Simulation summary

ScSb3Te6 [P21/m] by r²SCAN+rVV10 => net spin moment 0.00 μB/atom
half-Heusler NbCoSn by DFT (r2SCAN) => net spin moment 0.00 μB/atom
Nb6W5Rh [Immm] by DFT (r2SCAN) => net spin moment 0.00 μB/atom
Sc2TiN3 [I4/mmm] by DFT (r2SCAN) => net spin moment 0.00 μB/atom
SrMg5Sn2 [Immm] by DFT (r2SCAN) => net spin moment 0.00 μB/atom
Y3GaO6 [Cmc21] by DFT (r2SCAN) => net spin moment 0.00 μB/atom
Sc7Tl3 [Cmmm] by DFT (r2SCAN) (remark: the magnetic order is undecided) => net spin moment 0.00 μB/atom
LuAsP4 [P21/m] by r²SCAN+rVV10 => net spin moment 0.00 μB/atom
In2GeTe [I-42d] by DFT (r2SCAN) => net spin moment 0.00 μB/atom
Li3FeO3 [Pnma] by DFT (r2SCAN) => net spin moment 0.00 μB/atom
Ho3ScO6 [R-3] by r²SCAN+rVV10 (remark: 4f moments left out) => net spin moment 0.00 μB/atom
LiP [P21/c] by DFT (r2SCAN) => net spin moment 0.00 μB/atom
Cr2Mn3Ga [P4/mmm] by OFR2 => net spin moment 0.00 μB/atom
GdB [Cmcm] by DFT (r2SCAN) => net spin moment 0.00 μB/atom
L12 Pt3In by DFT (r2SCAN) => net spin moment 0.00 μB/atom
cubic antiperovskite Ca3AsN by DFT (r2SCAN) => net spin moment 0.00 μB/atom
ZnIn2SnN4 [I-42m] by DFT (r2SCAN) => net spin moment 0.00 μB/atom
Na2TlBi [Fm-3m] by r²SCAN+rVV10 => net spin moment 0.00 μB/atom
ZrCrAs [P-62m] by DFT (r2SCAN) => net spin moment 0.84 μB/atom
SrCu2In2 [C2/m] by DFT (r2SCAN) => net spin moment 0.00 μB/atom
rock-salt MgO by r²SCAN+rVV10 => net spin moment 0.00 μB/atom
La2MoO6 [P212121] by DFT (r2SCAN) => net spin moment 0.00 μB/atom
SnSb2Te3 [P-3m1] by r²SCAN+rVV10 => net spin moment 0.00 μB/atom
MnGa4O8 [C2/m] by DFT (r2SCAN) (remark: the magnetic order is undecided) => net spin moment 0.23 μB/atom
Sc6Ni2Ru [Immm] by DFT (r2SCAN) (remark: the magnetic order is undecided) => net spin moment 0.06 μB/atom
BeB12C2 [R-3m] by DFT (r2SCAN) => net spin moment 0.00 μB/atom
Ba2NiZn [R3m] by DFT (r2SCAN) => net spin moment 0.00 μB/atom
ordered Sr1.25Ca0.75Si [Pm] by LAK => net spin moment 0.00 μB/atom
NH4FePO4·H2O [Pc] by r²SCAN+U+rVV10 => net spin moment 0.00 μB/atom
RbAg2FeV2O8 [P-3] by r²SCAN+U => net spin moment 0.00 μB/atom
HfSbTe [Immm] by hybrid DFT (HSE06) => net spin moment 0.00 μB/atom
churchite-(Y) (YPO4·2H2O) by HSE06+D3 => net spin moment 0.00 μB/atom